Calculated properties

When trigonal NaCu3SSe [P3m1] is calculated with HSE03, the calculated E_gap is 1.9 eV.